DFT results

HfSeO, 2D sheet, +0.5% biaxial strain in its plane
functional: PBE
softest optical mode frequency at q = 0 (negative if unstable): 124.1 cm-1